Calculated properties

Task: estimate the vdW-DF2 result for an isolated sheet of MoO₆W (Amm2) (1-layer) (remark: doubtful).
Answer: work function 8.07 eV

Q: What does RPBE give for the (001) rock-salt indium phosphide surface (16.4 Å thick film)?
A: The work function is 4.55 eV.
As measured, InP (zincblende, F-43m) has a work function of 4.65 eV (5e+15 carriers per cm³, 300 K, n-type, photoemission).

Q: What does r2SCAN give for the (010) Al₂Ba₃Si₂ surface (Immm) (7.7 Å thick film)?
A: The work function is 3.21 eV.

Task: estimate the PBE+D3(BJ) result for an isolated sheet of NbS₂Se₂W (Cm) (1-layer) (remark: doubtful).
Answer: work function 5.79 eV